(110) Pd2TlO4 surface [I41/a, tetragonal] / r²SCAN / γ_surf: 1.3 J/m2